amorphous 2:1:3 indium-gallium-zinc oxide, In atom (with a share of the trapped electrons; neighbours O at 2.20, 2.28 and 2.45 Å; H at 2.43 Å; nearest metal Zn at 3.08 Å; 1.79 Å from the defect) at an O vacancy holding one H (charge -1; as H on metal; the missing O was bonded to 2 In, 1 Ga and 1 Zn; nearest metals In at 1.8 Å, In at 2.2 Å, Ga at 2.4 Å, Zn at 2.8 Å and Zn at 3.4 Å) / LAK ΔSCF on r2SCAN geometries (remark: not checked against measurements; a learned potential made the glass; it may ionize in a larger cell; metals trap two of the electrons, and in HSE06 such forms are almost never as stable as charge +1; includes a lasting rearrangement of the glass; without the cell's charged background, about 0.2 eV higher per unit of positive charge) / ΔBE(In 3d) relative to the In mean in the defect-free film -0.45 eV
molybdenum (space group Im-3m, No. 229), Si-F complex (substitutional Si and off-center substitutional F on two Mo sites), 108-site supercell, pair separation 3.28 Å, lattice-site separation 3.15 Å, 2 common host neighbors, F coordinated by 5 Mo / RPBE on rescaled r2SCAN geometries (remark: the same calculation in r2SCAN missed its lab check on indium's pairs in Cu and Ag; may include binding to the vacancy beside F) / binding energy Eb (positive values indicate an attractive interaction) 0.135 eV
fluorinated monoclinic ZrO2(-111), with 18.0 F per nm², reaction Zr* + 4 F* + 3 Sn(acac)2(g) → Zr vacancy + ZrF(acac)3(g) + 3 SnF(acac)(g) at a top Zr atom (originally bonded to 6 F; already out on the surface, 6.4 Å from its lattice site), in a rebuilt form of the surface, 1.33 nm² cell / rev-vdW-DF2//r2SCAN+rVV10 (remark: r2SCAN+rVV10 missed its lab check on which materials etch; the surface has many rebuilt forms, and lower ones may exist; the surface is metastable, as it has a lower form) / net reaction energy per atom removed 1.32 eV
gallium zinc oxide (amorphous, 1 Ga per 1 Zn), Zn atom (bonded to 5 O; 3.99 Å from the defect) at an O vacancy with one H 4.0 Å away (charge -1; as H on metal; the missing O was bonded to 2 Ga and 2 Zn; the metals nearest to the vacant site are Ga at 1.3 Å, Zn at 1.8 Å, Zn at 2.1 Å, Zn at 3.2 Å and Zn at 3.4 Å) / LAK on r2SCAN geometries (remark: such values missed their lab check; a learned potential made the glass; metals trap two of the electrons) / C_Q (e²qQ/h) of ⁶⁷Zn 15.9 MHz
SiMe3Cl adsorbed on fluorinated anatase TiO2(001), with 4.7 terminal F per nm², molecular adsorbate, areal density 0.78 nm⁻² / r2SCAN+rVV10 (remark: not checked against measurements; the real surface's reconstruction is left out; at best metastable, as a reacted form is lower in r2SCAN+rVV10) / binding energy to the surface (negative if bound) -0.56 eV
tantalum (space group P4_2/mnm, No. 136), interstitial palladium atom / r²SCAN (remark: not checked against measurements) / Pd defect formation energy (reference: elemental bulk Pd) 2.51 eV
amorphous 4:1:1 indium-gallium-zinc oxide, O atom (bonded to 4 In; 2.67 Å from the defect) at interstitial H (charge -1; as H on metal; nearest metals Zn at 1.6 Å, In at 2.4 Å, Ga at 2.9 Å, In at 3.0 Å and In at 3.0 Å) / HSE06 on r2SCAN geometries (remark: such values missed their lab check; a learned potential made the glass; usually not the lowest form at this charge) / C_Q(¹⁷O) 2.52 MHz
titanium nitride (space group Fm-3m, No. 225), open step (edge ∥ [11-2]) on the (111) surface (Ti termination), (375) vicinal, unreconstructed one-layer step, 7.4 Å wide terraces, PBEsol lowest-energy edge termination at midpoint chemical potentials, least-coordinated Ti having 3 neighbours, Δn(N) = +1 per period vs. bulk and terraces / RPBE on rescaled PBEsol geometries (remark: such dipoles came out smaller than the few measured ones) / step-edge dipole p_step per unit cell along the step (positive if the work function drops) 0.879 D